DFT results

With PW91, we obtain for a neutral vacant Ni site in CoNiSi4 [#123] (-2% biaxial strain in the (001) plane, 24-atom supercell) a near-Fermi-level density of states (DOS, window half-width ≈ 0.4 eV) of 0.241 states/eV per atom.